Relaxed structures from a DFT study of interstitial N at the threading edge (a-type) dislocation in AlN (P63mc)

They can include metastable forms and reference structures, such as a clean host or a free molecule. Learned potentials proposed many of the starting structures, and made any amorphous part.

The defect in the perfect supercell (Al336N337, charge -1), relaxed in r2SCAN:
673
Lattice="17.088 -18.8346 0 20.1949 18.8346 0 0 0 9.9566" pbc="T T T"
Al 17.253 -16.879 0.025
Al 35.67 -1.124 0.025
N 34.172 1.794 1.846
N 17.129 -17.031 1.897
N 15.537 -14.354 1.863
N 18.666 -14.332 1.888
N 21.763 -14.344 1.884
N 10.862 -11.651 1.881
N 13.976 -11.659 1.878
N 17.091 -11.659 1.88
N 23.31 -11.655 1.885
N 20.207 -11.648 1.885
N 9.314 -8.965 1.883
N 12.425 -8.968 1.882
N 15.533 -8.969 1.882
N 18.643 -8.967 1.883
N 21.754 -8.963 1.885
N 24.858 -8.967 1.885
N 7.765 -6.277 1.884
N 10.873 -6.278 1.884
N 13.98 -6.279 1.884
N 17.087 -6.279 1.884
N 20.195 -6.278 1.885
N 23.303 -6.276 1.885
N 26.409 -6.278 1.884
N 29.514 -6.282 1.883
N 6.214 -3.589 1.883
N 9.321 -3.589 1.884
N 12.428 -3.589 1.885
N 15.534 -3.59 1.885
N 18.64 -3.589 1.885
N 21.747 -3.589 1.885
N 24.854 -3.588 1.884
N 27.96 -3.588 1.882
N 31.068 -3.592 1.88
N 1.561 -0.903 1.873
N 4.666 -0.898 1.881
N 7.771 -0.898 1.884
N 10.876 -0.899 1.885
N 13.981 -0.9 1.885
N 17.086 -0.9 1.885
N 20.192 -0.9 1.885
N 23.298 -0.899 1.884
N 26.404 -0.897 1.882
N 29.511 -0.895 1.878
N 32.625 -0.899 1.863
N 35.74 -0.94 1.897
N 3.127 1.798 1.877
N 6.225 1.795 1.883
N 9.326 1.792 1.885
N 12.429 1.791 1.885
N 15.534 1.79 1.886
N 18.638 1.79 1.885
N 21.742 1.791 1.885
N 24.845 1.793 1.884
N 27.946 1.797 1.882
N 31.045 1.805 1.881
N 7.775 4.486 1.885
N 10.877 4.482 1.885
N 13.981 4.48 1.886
N 17.085 4.479 1.885
N 20.19 4.48 1.885
N 23.294 4.482 1.884
N 26.396 4.487 1.883
N 29.496 4.494 1.88
N 32.599 4.497 1.881
N 9.324 7.175 1.885
N 12.427 7.17 1.885
N 15.533 7.168 1.885
N 18.638 7.168 1.885
N 21.743 7.17 1.885
N 24.847 7.174 1.884
N 27.951 7.18 1.882
N 10.875 9.864 1.885
N 13.978 9.856 1.885
N 17.085 9.854 1.885
N 20.193 9.856 1.884
N 23.299 9.861 1.884
N 26.403 9.867 1.883
N 15.529 12.538 1.885
N 18.641 12.539 1.883
N 21.749 12.545 1.883
N 24.854 12.554 1.883
N 17.082 15.214 1.888
N 20.199 15.226 1.876
N 23.303 15.241 1.881
Al 13.975 -15.25 2.437
Al 32.621 0.902 2.437
Al 35.729 0.895 2.418
Al 17.094 -15.23 2.468
Al 20.204 -15.244 2.473
Al 12.42 -12.554 2.469
Al 15.532 -12.567 2.459
Al 21.753 -12.553 2.474
Al 18.648 -12.546 2.476
Al 10.869 -9.864 2.472
Al 13.979 -9.872 2.469
Al 17.086 -9.87 2.47
Al 20.198 -9.86 2.475
Al 23.304 -9.863 2.474
Al 26.41 -9.866 2.474
Al 9.318 -7.175 2.473
Al 12.426 -7.178 2.472
Al 15.533 -7.18 2.473
Al 18.641 -7.177 2.473
Al 21.75 -7.172 2.474
Al 24.857 -7.173 2.474
Al 27.962 -7.175 2.473
Al 4.659 -4.486 2.472
Al 7.766 -4.485 2.473
Al 10.873 -4.487 2.474
Al 13.98 -4.488 2.474
Al 17.087 -4.488 2.474
Al 20.194 -4.486 2.474
Al 23.303 -4.483 2.474
Al 26.41 -4.483 2.473
Al 29.517 -4.483 2.47
Al 3.108 -1.796 2.468
Al 6.214 -1.795 2.472
Al 9.321 -1.796 2.474
Al 12.427 -1.797 2.474
Al 15.534 -1.798 2.475
Al 18.64 -1.797 2.475
Al 21.747 -1.796 2.474
Al 24.855 -1.794 2.473
Al 27.965 -1.791 2.469
Al 31.076 -1.788 2.459
Al 34.162 -1.81 2.468
Al 1.575 0.889 2.473
Al 4.668 0.897 2.473
Al 7.771 0.895 2.474
Al 10.875 0.894 2.475
Al 13.981 0.893 2.475
Al 17.086 0.893 2.475
Al 20.192 0.894 2.475
Al 23.298 0.895 2.474
Al 26.403 0.897 2.472
Al 29.508 0.9 2.469
Al 6.22 3.588 2.474
Al 9.323 3.586 2.475
Al 12.428 3.584 2.475
Al 15.533 3.583 2.475
Al 18.639 3.583 2.475
Al 21.744 3.584 2.474
Al 24.849 3.586 2.473
Al 27.953 3.589 2.471
Al 31.056 3.593 2.469
Al 7.77 6.279 2.474
Al 10.874 6.276 2.475
Al 13.98 6.274 2.475
Al 17.086 6.273 2.475
Al 20.192 6.274 2.474
Al 23.298 6.275 2.474
Al 26.403 6.278 2.473
Al 29.508 6.282 2.471
Al 12.425 8.964 2.475
Al 15.532 8.963 2.475
Al 18.639 8.963 2.474
Al 21.746 8.964 2.474
Al 24.852 8.967 2.473
Al 27.958 8.97 2.473
Al 13.976 11.652 2.475
Al 17.085 11.651 2.474
Al 20.194 11.652 2.474
Al 23.301 11.655 2.473
Al 26.406 11.659 2.473
Al 15.527 14.338 2.477
Al 18.642 14.338 2.473
Al 21.75 14.341 2.472
Al 20.211 17.024 2.473
N 13.976 -15.24 4.341
N 32.612 0.895 4.341
N 35.73 0.895 4.323
N 17.093 -15.238 4.358
N 20.204 -15.247 4.371
N 15.534 -12.558 4.364
N 21.754 -12.554 4.373
N 12.421 -12.549 4.367
N 18.647 -12.549 4.373
N 10.87 -9.861 4.371
N 13.979 -9.865 4.37
N 17.088 -9.866 4.371
N 20.198 -9.861 4.373
N 23.304 -9.864 4.374
N 26.409 -9.867 4.374
N 9.319 -7.173 4.373
N 12.426 -7.175 4.372
N 15.534 -7.176 4.372
N 18.641 -7.175 4.373
N 21.749 -7.172 4.374
N 24.856 -7.174 4.374
N 27.961 -7.177 4.373
N 4.663 -4.488 4.372
N 7.768 -4.485 4.373
N 10.874 -4.486 4.373
N 13.981 -4.486 4.373
N 17.087 -4.486 4.374
N 20.194 -4.485 4.374
N 23.301 -4.484 4.373
N 26.408 -4.485 4.373
N 29.514 -4.487 4.371
N 3.115 -1.8 4.369
N 6.218 -1.796 4.372
N 9.323 -1.796 4.373
N 12.428 -1.796 4.374
N 15.534 -1.797 4.374
N 18.64 -1.796 4.374
N 21.746 -1.795 4.374
N 24.852 -1.794 4.373
N 27.959 -1.795 4.37
N 31.069 -1.794 4.364
N 34.169 -1.805 4.358
N 1.575 0.885 4.359
N 4.67 0.895 4.372
N 7.773 0.895 4.373
N 10.877 0.894 4.374
N 13.981 0.893 4.375
N 17.086 0.893 4.375
N 20.191 0.894 4.374
N 23.296 0.895 4.373
N 26.4 0.896 4.371
N 29.504 0.896 4.367
N 6.22 3.588 4.373
N 9.324 3.585 4.374
N 12.428 3.584 4.375
N 15.533 3.583 4.375
N 18.638 3.583 4.375
N 21.743 3.584 4.374
N 24.848 3.586 4.372
N 27.952 3.589 4.37
N 31.057 3.593 4.365
N 7.77 6.278 4.374
N 10.874 6.275 4.374
N 13.98 6.273 4.375
N 17.086 6.273 4.375
N 20.191 6.273 4.374
N 23.297 6.275 4.373
N 26.402 6.279 4.372
N 29.507 6.283 4.37
N 12.425 8.964 4.374
N 15.532 8.962 4.374
N 18.639 8.962 4.374
N 21.746 8.964 4.373
N 24.852 8.967 4.373
N 27.958 8.971 4.372
N 13.977 11.652 4.373
N 17.086 11.651 4.373
N 20.195 11.651 4.373
N 23.302 11.654 4.373
N 26.407 11.659 4.373
N 15.529 14.34 4.373
N 18.644 14.341 4.37
N 21.753 14.341 4.371
N 20.215 17.026 4.359
Al 17.091 -17.048 4.928
Al 35.735 -0.898 4.927
Al 31.069 1.794 4.949
Al 34.171 1.795 4.931
Al 32.621 4.482 4.949
Al 15.529 -14.361 4.957
Al 18.641 -14.352 4.96
Al 21.75 -14.35 4.962
Al 10.87 -11.66 4.959
Al 13.98 -11.666 4.957
Al 17.084 -11.666 4.959
Al 20.197 -11.658 4.962
Al 23.304 -11.659 4.963
Al 9.318 -8.969 4.961
Al 12.427 -8.973 4.96
Al 15.533 -8.974 4.96
Al 18.64 -8.972 4.962
Al 21.75 -8.967 4.963
Al 24.857 -8.968 4.963
Al 7.765 -6.279 4.962
Al 10.873 -6.281 4.962
Al 13.98 -6.282 4.962
Al 17.087 -6.282 4.962
Al 20.194 -6.28 4.963
Al 23.303 -6.277 4.963
Al 26.41 -6.277 4.963
Al 29.516 -6.277 4.962
Al 6.213 -3.589 4.962
Al 9.32 -3.59 4.963
Al 12.427 -3.591 4.963
Al 15.534 -3.591 4.963
Al 18.64 -3.591 4.963
Al 21.748 -3.589 4.963
Al 24.856 -3.587 4.962
Al 27.964 -3.586 4.96
Al 31.071 -3.583 4.96
Al 1.557 -0.9 4.962
Al 4.661 -0.898 4.96
Al 7.768 -0.899 4.962
Al 10.874 -0.9 4.963
Al 13.98 -0.901 4.964
Al 17.087 -0.901 4.964
Al 20.193 -0.9 4.964
Al 23.301 -0.899 4.963
Al 26.41 -0.897 4.961
Al 29.519 -0.895 4.957
Al 32.628 -0.889 4.957
Al 3.11 1.793 4.962
Al 6.217 1.793 4.962
Al 9.322 1.792 4.963
Al 12.428 1.79 4.964
Al 15.533 1.79 4.964
Al 18.639 1.79 4.964
Al 21.745 1.791 4.963
Al 24.852 1.792 4.962
Al 27.959 1.794 4.959
Al 7.769 4.484 4.963
Al 10.875 4.482 4.964
Al 13.98 4.481 4.964
Al 17.086 4.481 4.964
Al 20.192 4.481 4.964
Al 23.298 4.482 4.963
Al 26.404 4.484 4.961
Al 29.511 4.485 4.958
Al 9.322 7.175 4.964
Al 12.427 7.172 4.964
Al 15.533 7.171 4.964
Al 18.639 7.171 4.964
Al 21.745 7.172 4.963
Al 24.851 7.173 4.962
Al 27.958 7.175 4.961
Al 10.874 9.866 4.963
Al 13.979 9.862 4.963
Al 17.086 9.861 4.963
Al 20.193 9.861 4.963
Al 23.299 9.863 4.962
Al 26.406 9.865 4.962
Al 15.532 12.552 4.962
Al 18.64 12.553 4.962
Al 21.747 12.552 4.962
Al 24.853 12.555 4.962
Al 17.087 15.246 4.96
Al 20.195 15.243 4.962
Al 23.301 15.245 4.96
N 17.114 -17.051 6.795
N 35.751 -0.917 6.795
N 31.051 1.8 6.843
N 34.14 1.813 6.808
N 32.607 4.495 6.843
N 15.534 -14.357 6.859
N 18.65 -14.346 6.852
N 21.758 -14.346 6.861
N 10.863 -11.652 6.857
N 13.979 -11.66 6.857
N 17.087 -11.66 6.859
N 20.203 -11.653 6.859
N 23.308 -11.656 6.862
N 9.315 -8.965 6.86
N 12.425 -8.968 6.86
N 15.533 -8.969 6.86
N 18.642 -8.968 6.862
N 21.752 -8.965 6.862
N 24.858 -8.967 6.863
N 7.765 -6.278 6.862
N 10.873 -6.279 6.862
N 13.98 -6.279 6.862
N 17.087 -6.279 6.862
N 20.195 -6.278 6.863
N 23.303 -6.277 6.862
N 26.409 -6.278 6.862
N 29.514 -6.281 6.862
N 6.215 -3.589 6.861
N 9.321 -3.589 6.862
N 12.428 -3.589 6.863
N 15.534 -3.59 6.863
N 18.64 -3.589 6.863
N 21.747 -3.589 6.863
N 24.854 -3.588 6.862
N 27.961 -3.588 6.86
N 31.068 -3.589 6.859
N 1.562 -0.903 6.863
N 4.665 -0.899 6.86
N 7.77 -0.899 6.862
N 10.876 -0.899 6.863
N 13.981 -0.9 6.864
N 17.086 -0.9 6.864
N 20.192 -0.9 6.863
N 23.298 -0.899 6.862
N 26.405 -0.898 6.86
N 29.513 -0.897 6.857
N 32.627 -0.895 6.859
N 3.121 1.796 6.86
N 6.223 1.794 6.861
N 9.325 1.792 6.863
N 12.429 1.791 6.864
N 15.533 1.79 6.864
N 18.638 1.79 6.864
N 21.743 1.791 6.863
N 24.846 1.793 6.861
N 27.948 1.796 6.857
N 7.773 4.485 6.862
N 10.877 4.482 6.863
N 13.981 4.48 6.864
N 17.085 4.479 6.864
N 20.19 4.48 6.863
N 23.294 4.482 6.862
N 26.397 4.486 6.86
N 29.499 4.492 6.855
N 9.324 7.175 6.863
N 12.427 7.17 6.863
N 15.533 7.168 6.863
N 18.638 7.168 6.863
N 21.744 7.17 6.862
N 24.848 7.174 6.861
N 27.952 7.179 6.86
N 10.874 9.864 6.863
N 13.979 9.858 6.862
N 17.085 9.856 6.862
N 20.192 9.857 6.862
N 23.298 9.861 6.862
N 26.403 9.867 6.861
N 15.531 12.544 6.859
N 18.64 12.544 6.861
N 21.748 12.547 6.86
N 24.854 12.554 6.862
N 17.087 15.236 6.852
N 20.198 15.232 6.86
N 23.304 15.242 6.86
Al 20.195 -15.243 7.447
Al 12.42 -12.558 7.445
Al 18.643 -12.557 7.446
Al 10.87 -9.865 7.449
Al 13.979 -9.872 7.449
Al 27.966 -1.791 7.449
Al 1.544 0.903 7.433
Al 4.664 0.896 7.447
Al 26.404 0.897 7.449
Al 29.512 0.902 7.446
Al 27.955 3.589 7.447
Al 31.062 3.59 7.44
Al 26.403 6.278 7.45
Al 29.509 6.281 7.447
Al 27.958 8.97 7.45
Al 20.193 11.654 7.45
Al 15.535 14.347 7.446
Al 18.636 14.346 7.447
Al 21.748 14.345 7.447
Al 20.183 17.044 7.432
Al 13.97 -15.253 7.457
Al 17.085 -15.274 7.457
Al 15.533 -12.569 7.451
Al 21.751 -12.554 7.45
Al 17.086 -9.871 7.45
Al 20.197 -9.863 7.45
Al 23.304 -9.864 7.452
Al 26.409 -9.866 7.452
Al 9.318 -7.175 7.451
Al 12.426 -7.179 7.451
Al 15.533 -7.18 7.451
Al 18.64 -7.178 7.452
Al 21.75 -7.173 7.452
Al 24.857 -7.173 7.452
Al 27.963 -7.175 7.452
Al 4.659 -4.486 7.451
Al 7.766 -4.485 7.451
Al 10.873 -4.487 7.452
Al 13.98 -4.488 7.452
Al 17.087 -4.488 7.452
Al 20.194 -4.486 7.452
Al 23.303 -4.484 7.452
Al 26.411 -4.483 7.451
Al 29.518 -4.482 7.451
Al 3.106 -1.795 7.451
Al 6.214 -1.795 7.451
Al 9.321 -1.796 7.452
Al 12.427 -1.797 7.453
Al 15.534 -1.798 7.453
Al 18.64 -1.797 7.453
Al 21.747 -1.796 7.452
Al 24.856 -1.794 7.451
Al 31.077 -1.788 7.452
Al 34.197 -1.78 7.457
Al 7.77 0.895 7.451
Al 10.875 0.894 7.453
Al 13.981 0.893 7.453
Al 17.086 0.893 7.453
Al 20.192 0.894 7.453
Al 23.298 0.895 7.452
Al 32.621 0.907 7.457
Al 35.694 0.916 7.463
Al 6.217 3.588 7.45
Al 9.322 3.586 7.452
Al 12.428 3.584 7.453
Al 15.533 3.583 7.453
Al 18.639 3.584 7.453
Al 21.744 3.584 7.452
Al 24.85 3.586 7.451
Al 7.769 6.279 7.452
Al 10.874 6.276 7.453
Al 13.98 6.274 7.453
Al 17.086 6.274 7.453
Al 20.192 6.274 7.452
Al 23.298 6.276 7.451
Al 12.426 8.965 7.452
Al 15.532 8.964 7.452
Al 18.639 8.964 7.452
Al 21.746 8.965 7.451
Al 24.852 8.967 7.451
Al 13.978 11.655 7.45
Al 17.085 11.654 7.45
Al 23.301 11.656 7.451
Al 26.406 11.659 7.451
N 15.695 -17.153 9.195
N 35.125 0.361 9.195
N 13.889 -15.161 9.341
N 17.183 -15.108 9.346
N 12.399 -12.52 9.344
N 15.531 -12.549 9.347
N 18.672 -12.502 9.345
N 10.863 -9.85 9.348
N 13.978 -9.861 9.349
N 17.088 -9.86 9.35
N 20.206 -9.845 9.349
N 29.509 -4.49 9.35
N 34.101 -1.95 9.347
N 27.954 -1.795 9.349
N 31.059 -1.797 9.347
N 1.593 0.906 9.345
N 4.684 0.894 9.347
N 26.387 0.896 9.348
N 29.468 0.901 9.344
N 32.499 0.931 9.341
N 27.938 3.593 9.348
N 31.022 3.613 9.341
N 26.398 6.281 9.35
N 29.497 6.293 9.347
N 27.954 8.975 9.35
N 13.967 11.637 9.35
N 15.501 14.294 9.345
N 21.76 14.329 9.346
N 20.205 17 9.345
N 20.224 -15.234 9.35
N 21.761 -12.546 9.351
N 23.307 -9.86 9.352
N 26.409 -9.867 9.352
N 9.317 -7.17 9.35
N 12.426 -7.173 9.351
N 15.533 -7.174 9.351
N 18.641 -7.172 9.351
N 21.752 -7.167 9.351
N 24.856 -7.173 9.352
N 27.959 -7.178 9.351
N 4.662 -4.487 9.35
N 7.767 -4.484 9.351
N 10.874 -4.485 9.351
N 13.98 -4.485 9.352
N 17.087 -4.485 9.352
N 20.194 -4.484 9.352
N 23.301 -4.482 9.352
N 26.406 -4.485 9.351
N 3.109 -1.796 9.35
N 6.217 -1.796 9.351
N 9.323 -1.796 9.352
N 12.428 -1.796 9.352
N 15.534 -1.796 9.353
N 18.639 -1.796 9.352
N 21.745 -1.795 9.352
N 24.85 -1.795 9.351
N 7.777 0.894 9.351
N 10.878 0.894 9.352
N 13.981 0.893 9.353
N 17.086 0.893 9.353
N 20.19 0.893 9.352
N 23.292 0.894 9.351
N 6.229 3.588 9.35
N 9.327 3.585 9.352
N 12.429 3.583 9.353
N 15.533 3.582 9.353
N 18.638 3.583 9.353
N 21.741 3.584 9.352
N 24.842 3.587 9.35
N 7.773 6.279 9.352
N 10.875 6.274 9.352
N 13.979 6.272 9.353
N 17.085 6.271 9.353
N 20.191 6.272 9.352
N 23.296 6.275 9.351
N 12.422 8.959 9.352
N 15.53 8.958 9.352
N 18.64 8.959 9.352
N 21.747 8.961 9.351
N 24.852 8.967 9.351
N 17.083 11.641 9.351
N 20.198 11.643 9.35
N 23.305 11.651 9.35
N 26.407 11.66 9.351
N 18.642 14.316 9.35
Al 15.522 -14.38 9.909
Al 18.698 -14.278 9.944
Al 21.767 -14.343 9.94
Al 13.975 -11.665 9.932
Al 17.086 -11.662 9.933
Al 23.31 -11.654 9.941
Al 10.857 -11.644 9.937
Al 20.213 -11.633 9.941
Al 9.314 -8.963 9.94
Al 12.425 -8.97 9.938
Al 15.532 -8.972 9.938
Al 18.641 -8.968 9.939
Al 21.755 -8.959 9.941
Al 24.858 -8.966 9.941
Al 7.764 -6.277 9.94
Al 10.873 -6.279 9.94
Al 13.98 -6.281 9.94
Al 17.086 -6.281 9.94
Al 20.195 -6.278 9.941
Al 23.304 -6.275 9.941
Al 26.41 -6.277 9.941
Al 29.514 -6.28 9.939
Al 6.213 -3.588 9.94
Al 9.32 -3.589 9.941
Al 12.427 -3.591 9.941
Al 15.533 -3.591 9.941
Al 18.64 -3.59 9.942
Al 21.748 -3.588 9.941
Al 24.856 -3.586 9.94
Al 27.963 -3.586 9.938
Al 31.069 -3.586 9.934
Al 1.543 -0.892 9.931
Al 4.66 -0.898 9.938
Al 7.768 -0.899 9.94
Al 10.874 -0.9 9.941
Al 13.98 -0.901 9.942
Al 17.087 -0.901 9.942
Al 20.193 -0.9 9.942
Al 23.3 -0.899 9.941
Al 26.407 -0.896 9.938
Al 29.516 -0.891 9.932
Al 32.64 -0.873 9.909
Al 3.141 1.801 9.932
Al 6.226 1.794 9.94
Al 9.325 1.792 9.941
Al 12.429 1.79 9.942
Al 15.533 1.79 9.942
Al 18.639 1.79 9.942
Al 21.743 1.791 9.942
Al 24.844 1.793 9.94
Al 27.938 1.798 9.938
Al 31.011 1.818 9.936
Al 34.138 1.814 9.88
Al 7.775 4.485 9.941
Al 10.876 4.481 9.942
Al 13.98 4.48 9.943
Al 17.086 4.479 9.942
Al 20.191 4.48 9.942
Al 23.295 4.482 9.941
Al 26.395 4.487 9.939
Al 29.489 4.498 9.936
Al 32.572 4.52 9.936
Al 9.323 7.175 9.942
Al 12.426 7.17 9.942
Al 15.532 7.168 9.942
Al 18.639 7.168 9.942
Al 21.745 7.17 9.941
Al 24.849 7.174 9.94
Al 27.95 7.181 9.939
Al 10.874 9.865 9.941
Al 13.975 9.853 9.942
Al 17.085 9.854 9.942
Al 20.194 9.856 9.941
Al 23.3 9.861 9.941
Al 26.403 9.867 9.94
Al 15.519 12.525 9.941
Al 18.642 12.534 9.94
Al 21.751 12.544 9.939
Al 24.853 12.555 9.94
Al 17.051 15.159 9.944
Al 20.204 15.212 9.932
Al 23.301 15.246 9.938
